Calculated properties

DFT (r2SCAN) run on YFeO3 (R-3c) finished: N(E) within ~0.2 eV of E_F = 0.134 states/eV per atom, spin polarisation of the electronic states near the Fermi level = -12.07 %, largest atomic spin magnetic moment = 4.148 μB
TM run on monoclinic As1 Ba1 Sn1 (P2₁/m, monoclinic) (remark: doubtful) finished: N(E) within ~0.2 eV of E_F = 0.523 states/eV per atom
r²SCAN+D3(BJ) run on AlBN2 (P21/m) finished: N(E) within ~0.2 eV of E_F = 0.166 states/eV per atom
vdW-DF2 run on La4PdAg3 (Pmm2), +1.5% biaxial strain in the (001) plane finished: N(E) within ~0.2 eV of E_F = 1.062 states/eV per atom
DFT (PBEsol) run on rhombohedral Co3 Sn2 Ti2 (R3m, rhombohedral) finished: N(E) within ~0.2 eV of E_F = 0.623 states/eV per atom, spin polarisation of the electronic states near the Fermi level = 91.72 %, largest atomic spin magnetic moment = 0.641 μB
TM run on tetragonal Mo1 Ta7 (I4/mmm, tetragonal) finished: N(E) within ~0.2 eV of E_F = 1.196 states/eV per atom
optB88-vdW run on orthorhombic Cu3 Pt1 (Pmm2, orthorhombic) finished: N(E) within ~0.2 eV of E_F = 0.342 states/eV per atom, average band velocity magnitude at E_F = 6.395 10⁵ m/s
hybrid DFT (HSE06) run on trigonal Ge1 Mn2 Rh3 (P3̄m1, trigonal), pressure: 6 GPa finished: N(E) within ~0.2 eV of E_F = 0.174 states/eV per atom, spin polarisation of the electronic states near the Fermi level = 18.91 %, largest atomic spin magnetic moment = 4.143 μB
DFT (LDA) run on monoclinic C1 Ge1 Sn8 (Cm, monoclinic) finished: N(E) within ~0.2 eV of E_F = 0.144 states/eV per atom
DFT (r2SCAN) run on monoclinic As1 Ge1 La4 Te2 (P2/m, monoclinic), +1% (010) biaxial strain finished: N(E) within ~0.2 eV of E_F = 0.333 states/eV per atom, strain energy per atom = 2.304 meV per atom, direction-averaged in-plane stress σ_ip (positive for tension) = 1.105 GPa
r²SCAN-L run on rhombohedral Ga3 Ge2 (R3̄m, rhombohedral), with the lattice vectors of Ga₃Sn₂ finished: N(E) within ~0.2 eV of E_F = 0.508 states/eV per atom
r²SCAN-L run on orthorhombic Fe5 Ir1 (Cmmm, orthorhombic) finished: N(E) within ~0.2 eV of E_F = 0.664 states/eV per atom, spin polarisation of the electronic states near the Fermi level = 25.64 %, largest atomic spin magnetic moment = 2.646 μB